{"formula": "SbTeSe(100)", "sg": "#12", "case": "18.8 Å film", "xc": "mTASK", "calculated bandgap [eV]": 0.00}
{"formula": "PtSn₃S₆Se₂", "sg": "#156", "case": "neutral Pt antisite on the S site (Pt_S) (site 2 of 6), 36-atom cell, from the pure elements", "xc": "rVV10", "formation energy [eV]": 1.14}